Calculated properties

[r²SCAN] LuYHg2 (Fm-3m): formation energy = -0.6 eV atom⁻¹
[r²SCAN] ScAlO3 (P63cm): formation energy = -3.6 eV atom⁻¹
[r²SCAN] indium antimonate (InSbO4) (I41md): formation energy = -1.7 eV atom⁻¹
[r²SCAN] CaMg2F6 (Pnma): formation energy = -4.0 eV atom⁻¹